First-principles data

[PBEsol] Na8IrPtO8 (space group P4/m) (remark: doubtful: a missing or small moment may come from starting with too little spin, or none): mean nearest-neighbour (NN) distance of iridium for a coordination number of 4 = 1.893 Å, mean nearest-neighbour (NN) distance of platinum for a coordination number of 4 = 1.962 Å